Simulation summary

Sn3Ge4C3 (space group Cm) by MACE-MPA-0 (machine-learned potential) -> bulk modulus B 71 GPa
AgAuAl2S4 (space group No. 82) by DFT (r2SCAN) (remark: doubtful: the cell and its end members may not have kept one structure) -> mixing enthalpy with respect to I-42d AgAlS2 and I-42d AuAlS2 -0.574 meV per atom
BaCaMo4O8 (space group No. 38) by hybrid DFT (HSE06) -> N(E) within ~0.4 eV of E_F 0.186 states/eV per atom, mixing enthalpy with respect to Cmcm CaMo2O4 and Cmcm BaMo2O4 3.228 meV per atom
MgHfO3 (space group No. 148) by hybrid DFT (HSE06) (remark: doubtful: two programs disagree under PBEsol) -> formation energy -3.25 eV per atom
OsCu5 (space group No. 65) by DFT (r2SCAN) -> lowest optical phonon frequency at Γ (imaginary shown as negative) 127.8 cm^-1
PdGaO2 (space group No. 194) by AM05 -> N(E) within ~0.2 eV of E_F 0.124 states/eV per atom
MgCd3S3Se (space group Pm) by DFT (LDA) -> formation energy -0.86 eV per atom
Ba2Ca2SiGeSe8 (space group No. 6), constrained to the Ba2Ca2SiGeS8 lattice by DD-RSH-CAM -> calculated bandgap energy 2.92 eV
BiInO3 (space group No. 33) by r²SCAN+D4 (remark: without LO-TO splitting) -> maximum zone-center phonon frequency (no LO-TO splitting) 601 cm^-1
Pb4CdS5 (space group I4) by MACE-MPA-0 (machine-learned potential) -> single-crystal elastic constant C44 12.66 GPa, Poisson's ratio ν_H in the Hill approximation 0.317, longitudinal wave speed c_L in a polycrystal 2.967 km/s, isotropic aggregate V_S 1.536 km/s, Debye temperature Θ_D from the average sound velocity 172.3 K
HfZr2SiC4 (space group No. 156), (11-20) biaxial strain, ε_∥ = +1.5%, ε_⊥ = 0 by DFT (r2SCAN) -> lowest optical phonon frequency at Γ (imaginary shown as negative) 54.35 cm^-1
alpha-VIr (space group Cmmm), -1% uniaxial strain along [100] by WC -> average electron speed at the Fermi level 2.764 10⁵ m/s